Calculated properties

PbSi5C6 in P31m, trigonal
functional: GFN1-xTB (tight binding)
mean atomic volume: 12.0 Å3/atom

CoRuGeSi in P4mm
functional: MS2
density of states N(E) averaged over approximately E_F ± 0.2 eV: 0.503 states/eV per atom
average v_F: 2.957 10⁵ m/s

C36 NbCo2 in P6_3/mmc, hexagonal, +1.6% uniaxial strain along [1-100]
functional: r2SCAN
lattice parameter a: 4.769 Å
c lattice constant: 15.34 Å
mass density: 9.365 g cm⁻³
avg. NN distance r_NN: 2.479 Å
distance from cobalt to the closest atom in its first coordination shell: 2.323 Å
distance from Co to its farthest first-shell neighbor: 2.406 Å
expt.: unstrained NbCo2 (C36, P63/mmc): a = 4.74, c = 15.46 Å

Al4HfZrC5 in R3m
functional: SevenNet-0 (machine-learned potential)
lowest Γ-point phonon frequency excluding acoustic modes (imaginary reported as negative): 89.35 1/cm

SnGeSe2, sheet, +2.4% biaxial strain in its plane
functional: PBEsol
remark: doubtful
electron effective mass m*: 0.22 m₀

BiSbSeTe2, freestanding sheet, +1.5% biaxial strain in its plane
functional: r²SCAN+D3(BJ)
remark: doubtful
conduction band minimum below the vacuum level: 4.32 eV

HfSnSi2O8 in Immm, orthorhombic
functional: PBEsol
formation enthalpy: -2.58 eV per atom

Mg2AsBr in R-3m, rhombohedral, +0.5% biaxial strain in the (10-10) plane
functional: PET-OMAD-S (machine-learned potential)
strain energy: 0.166 meV per atom
mean in-plane stress σ_∥ (positive = tensile): 0.268 GPa

ordered W0.5Mo0.5O3 in Pmm2, orthorhombic
functional: LDA
formation enthalpy: -2.46 eV per atom

GaAl2As3 in P3m1, trigonal
functional: PET-MAD-S 1.6 (machine-learned potential)
mean atomic volume: 22.9 Å3/atom

KMoS2 in P-1, triclinic, +1% uniaxial strain along [100]
functional: PBE
remark: doubtful
direction-averaged hole mass m_h (harmonic mean): 2.624 m₀

Ga2AlPAs2 in P3m1, trigonal, +1% biaxial strain in the (0001) plane
functional: PBE
mean atomic volume: 23.0 Å3/atom